Calculated properties

Pd5CuZn4 (P4/mmm) by r²SCAN -> L* value 80, a* (CIELAB colour) 3, b* 6, chroma C* 7
IrCuIn4 (#123) by r²SCAN -> L* value 79, a* (CIELAB colour) 7, b* 3, chroma C* 8
Pt2ZrSi (#63) by r²SCAN -> L* value 78, a* (CIELAB colour) -2, b* 1, chroma C* 2
Zr5Al (#123) by r²SCAN -> L* value 79, a* (CIELAB colour) 1, b* 4, chroma C* 4